| formula | symmetry | functional | remark | result | lab value |
|---|---|---|---|---|---|
| CsCl-type PdCa | Pm-3m, cubic | WC | doubtful | mean Fermi speed 4.490 10⁵ m/s | - |
| NiAs-type NiSe | - | DFT (PBEsol) | - | volumetric mass density 7.755 g/cm^3; mean nearest-neighbour distance 2.464 Å; unit-cell parameter a 3.651 Å; c-axis length 5.107 Å; mean bond length between the Se site and its 6 nearest neighbours 2.464 Å | density 7.2 g/cm³ (hexagonal, 298 K), a = 3.652, c = 5.347 Å (B8_1) |
| Co2CdGe | Fm-3m, cubic | DFT-LDA | - | density of states within about 0.2 eV of the Fermi energy 0.894 states/eV per atom; mean Fermi speed 2.470 10⁵ m/s; maximum atom-resolved spin moment 0.000 μ_B; electron spin polarization in an energy window around E_F 18.97 % | - |
| L11 CuNi | - | WC | - | mean atomic volume 10.8 Å^3/atom | - |